First-principles data

* cubic magnesium germanide, at a pressure of 3 GPa: PBE atomic volume 21.7 Å³/atom
* thallium hexafluoroarsenate in R-3, #148: PBE crystal density 4.217 g/cm^3, mean nearest-neighbour distance 1.932 angstrom, mean bond length between the Tl site and its 6 nearest neighbours 2.927 angstrom
* ReMo$_{2}$HfS$_{8}$ in P3m1, #156: PBE electronic DOS in a window of about ±0.4 eV centered on the Fermi energy 0.274 states/eV per atom
* Co$_{7}$Mo$_{3}$Nb$_{2}$Al in R3m, #160: PW91 electronic DOS in a window of about ±0.4 eV centered on the Fermi energy 1.167 states/eV per atom, spin polarization ratio near the Fermi energy -4.18 %, max. atomic spin moment m$_{s}$ 0.856 μ_B
* ordered GaP$_{0.75}$As$_{0.25}$ in Cm, #8: HSE06@PBE calculated E$_{g}$ 2.16 eV [observed: GaP0.75As0.25 (alloy, F-43m): band gap = 2.12 eV (300 K, indirect, single-crystal epitaxial film, optical measurement)]
* Re4S3Se3Te2 in No. 6: PBE+D3(BJ) enthalpy of formation -0.23 eV atom⁻¹
* Sn7Ge3C2 in P3m1: PBE electronic DOS in a window of about ±0.4 eV centered on the Fermi energy 0.285 states/eV per atom
* AlGaNP in P3m1, #156, -3% [11-20] uniaxial strain: MACE-MPA-0+D3(BJ) (machine-learned potential) (remark: without LO-TO splitting) highest optical phonon frequency at Γ 606 cm-1
* CuAu-I-type GaAs$_{0.5}$Sb$_{0.5}$, -1.2% equibiaxial strain in (001): LDA calculated E$_{g}$ 0.00 eV [observed: unstrained GaAs0.5Sb0.5 (alloy, F-43m): band gap = 0.81 eV]
* CoTi in Pm-3m, #221, -0.75% equibiaxial strain in (001): r²SCAN atomic volume 13.2 Å³/atom
* MnCo2 in P-3m1: MEAM (force field) atomic volume 11.3 Å³/atom
* Ge5Si3 in P3m1, -2.4% uniaxial strain along [11-20], other dimensions held: Tersoff (force field) E(ε) − E(0) 6.466 meV per atom, uniaxial stress (+ tensile, − compressive) -4.032 GPa